Computed values

[ωB97X-D3(BJ)] gaseous CrO2(OEt)2⁻, doublet, anion of: diethoxodioxochromium: shortest center-to-ligand Cr-O distance = 1.589 Å, max. central atom-ligand distance d(Cr-O) = 1.833 Å, minimum O-Cr-O angle = 97 °, maximum O-Cr-O angle = 117 °